Simulation summary

Q: What does DFT-PBE give for YSc3InN5 in Cm?
A: The average electron effective mass is 0.37 m_0.

Task: estimate the DFT-r2SCAN result for monoclinic Al2AsGa4P5 in Cm, #8 (biaxial ε∥ = +2%, (001) plane).
Answer: average electron effective mass 0.29 m_0

Q: What does DFT-PBEsol give for tetragonal Ba2O6SnTi in P4/mmm, #123 (biaxial ε∥ = +2%, (110) plane)?
A: The average electron effective mass is 0.39 m_0.

Q: What does GLLB-SC give for monoclinic GeO8Ti2Zr in P2, #3 (+3% strain along the [010] axis, no transverse cell relaxation)?
A: The average electron effective mass is 1.77 m_0.

Q: What does GLLB-SC give for trigonal Ge2S5SbSc in P3m1, #156?
A: The average electron effective mass is 0.75 m_0.

Q: What does DFT-PBEsol give for monoclinic O6ScSr2Ta in C2/m, #12?
A: The average electron effective mass is 0.67 m_0.

Q: What does DFT-PBEsol give for tetragonal KLiN2Sn in P-4m2, #115?
A: The average electron effective mass is 0.19 m_0.

Task: estimate the DFT-PBE result for trigonal Al2O6ScY in P-3m1, #164 (fixed YLuAl2O6 cell).
Answer: average electron effective mass 0.40 m_0